Calculated properties

* LuHSe(10-11) surface [P-6m2], another cut: r²SCAN+rVV10 (remark: may be polar) surface energy 1.78 J/m2
* witherite (BaCO3) [Pnma]: r²SCAN+U ΔSCF Stokes shift of Eu²⁺ 0.62 eV, depth of Eu²⁺'s 5d level below the conduction band 0.45 eV
* CsTlF2 [P2_1/c]: r²SCAN+rVV10 net magnetic moment 0.00 μB/atom
* rutile SnO2: PET-MAD corrected by r²SCAN, by classical dynamics (remark: an upper limit) log10 of O's tracer diffusion coefficient (or its upper limit) at 1200 K with 2% of its sites empty, in dynamics under a potential corrected by DFT -8.22 cm²/s, log ionic conductivity of O (or its upper limit) at 1200 K with 2% of its sites empty -2.56 log₁₀ of S/cm
* CuGa2AsS2 [I-4m2]: r2SCAN meta-GGA calculated least direct gap 0.40 eV
* Sr3AlP3 [Pnma]: r2SCAN meta-GGA net magnetic moment 0.00 μB/atom
* CeAc2O4S [R-3m]: r²SCAN+U formation energy -3.52 eV/atom
* impurity atom of carbon in the Al34Ga12In2N48 lattice: HSE (32% exact exchange) energy over the unstrained binaries 31 meV per cation
* Be ZIF with CN at position 2 and H at 4 and 5: the DFT code (rVV10) stiffness under even strain 12.2 GPa, refractive index 1.442, static permittivity 2.57
* Ni2GaGe2Sb [R-3m]: r2SCAN meta-GGA density 7.31 g/cm³, energy above competing phases 91 meV/atom, cohesive energy 3.90 eV/atom, states at Fermi level 0.35 per eV per atom
* AcIn3 [Pm-3m]: r²SCAN+rVV10 net magnetic moment 0.00 μB/atom
* LiBC [P6_3/mmc]: r2SCAN meta-GGA density 2.17 g/cm³, energy above competing phases -87 meV/atom, cohesive energy 5.58 eV/atom
* Cu_(1−x)Zr_x (x = 0.12%) with 130 nm crystallites and Σ5(310) grain boundaries: PBE with saddles activation energy of the metal in the covered boundary 1.35 eV, solute left in the grains 0.032 at%, segregation energy -1.63 eV, log10 of the lifetime in hours 6.38
* LiYS2 [R-3m], (0001) surface: r2SCAN meta-GGA surface energy 0.37 J/m2
* Gd2GeI2 [P-3m1]: r²SCAN+rVV10 calculated least direct gap 0.36 eV
* CsBaPt4(111) surface [F-43m]: r²SCAN+rVV10 surface energy 0.97 J/m2
* fcc Th(331) surface: DFT (PBE) work function 3.13 eV; vs experiment: Th (Fm-3m): work function 3.38 eV (Richardson value, thermionic emission)
* Ba2CuO2Cl [R-3m], (10-14) surface: r²SCAN+rVV10 surface energy 0.52 J/m2
* CsIr2Si2 [I4/mmm]: DFT (PBE) formation energy -0.42 eV/atom
* Cu3Pd/Ir(111), 150 °C, 100 Pa: PBE lowest exchange energy with the second layer 0.83 eV, barrier of O + H 0.89 eV, log10 of the cleaning time in seconds -2.48
* Ba3O(OH)4 [R-3m]: vdW-DF-cx density 4.35 g/cm³, energy above competing phases 58 meV/atom
* La2PBr2 [P-3m1]: r²SCAN+rVV10 net magnetic moment 0.00 μB/atom
* Ba2NiSi [P-6m2]: r2SCAN meta-GGA net magnetic moment 0.07 μB/atom
* Si: the Si(001) surface with 1 Cl, 1 F and 2 H added, structure 8f918b: PBEsol energy from the start 0.30 eV
* RbIn3Br4 [P-1], (01-1) surface: r²SCAN+rVV10 surface energy 0.21 J/m2
* Ba11Te3S6F4 [R-3m]: r²SCAN+rVV10 volume 31.8 Å³/atom
* Sr4MgRe2O12 [R-3]: r2SCAN meta-GGA density 6.24 g/cm³, cohesive energy 5.68 eV/atom
* Zr3Cu4Ge4 [Immm]: r2SCAN meta-GGA formation energy -0.52 eV/atom
* NaLuO2 [C2]: HSE06 hybrid DFT calculated band gap 5.71 eV
* BaY2PtO5 [P4/mbm]: r2SCAN meta-GGA bulk modulus 150 GPa
* NaInBr2 [R-3m]: r²SCAN+rVV10 volume 30.2 Å³/atom
* MgIn2Te2O10 [P42/mnm]: HSE06+D3 net magnetic moment 0.00 μB/atom